PET-OMat-S+D3(BJ) (machine-learned potential) run on CaMg2As2 (P-3m1), +0.8% biaxial strain in the (0001) plane finished: lowest optical phonon frequency at Γ (imaginary shown as negative) = 111.5 cm⁻¹
PBE+D3(BJ) run on 1T-hafnium(IV) selenide (P-3m1, no. 164), (0001) in-plane biaxial strain of -4.5%, no out-of-plane cell relaxation finished: lowest optical phonon frequency at Γ (imaginary shown as negative) = 113.2 cm⁻¹
PET-OMat-S (machine-learned potential) run on Mn2CoPtNi4 (Pmm2) finished: lowest optical phonon frequency at Γ (imaginary shown as negative) = 118.8 cm⁻¹
PBE run on Ni2BaAsSb (I4mm, no. 107) finished: lowest optical phonon frequency at Γ (imaginary shown as negative) = 41.59 cm⁻¹
MACE-MPA-0+D3(BJ) (machine-learned potential) run on tetragonal barium metatitanate (P4mm, no. 99), (110) in-plane biaxial strain of +3%, no out-of-plane cell relaxation finished: lowest optical phonon frequency at Γ (imaginary shown as negative) = -210.2 cm⁻¹
SevenNet-l3i5 (machine-learned potential) run on zinc monoxide (P42/mnm, no. 136), pressure: 4.5 GPa finished: lowest optical phonon frequency at Γ (imaginary shown as negative) = 34.29 cm⁻¹
PET-OMat-S (machine-learned potential) run on Sn2Cs2Cl3Br3 (P4mm, no. 99) finished: lowest optical phonon frequency at Γ (imaginary shown as negative) = -94.24 cm⁻¹
PBEsol run on Na3As-type trisodium antimonide finished: lowest optical phonon frequency at Γ (imaginary shown as negative) = 46.51 cm⁻¹